Calculated properties

r2SCAN+rVV10 gives a substrate-free HfO2 film with a thickness of 10 cation layers, cut parallel to the (111) plane of the polar Pca21 crystal (polarization along c, 1 OH⁻ adsorbed on the positive surface and 1 H⁺ on the negative surface per 45 Å² cell) (remark: not checked against measurements) an average bond length in cation layer 7 from the positive polar surface of 2.131 angstrom, an average bond length in cation layer 8 from the positive polar surface of 2.131 angstrom, an average bond length in cation layer 9 from the positive polar surface of 2.130 angstrom and an average bond length in cation layer 10 from the positive polar surface of 2.109 angstrom.